Computed values

LAK on r²SCAN geometries gives a Zn atom (bonded to 3 O; 3.45 Å from the defect) at an O vacancy holding one H (charge -1; as H on metal; the missing O was bonded to 4 Zn; nearest metals Zn at 1.6 Å, Zn at 1.8 Å, Zn at 2.1 Å, Zn at 2.3 Å and Zn at 3.1 Å) in amorphous Ga-Zn oxide (Ga:Zn = 1:5) (remark: such values missed their lab check; a learned potential made the glass; it may ionize in a larger cell; metals trap two of the electrons, and in HSE06 such forms are almost never as stable as charge +1) a ⁶⁷Zn quadrupole coupling C_Q (eQV_zz/h) of 50.9 MHz.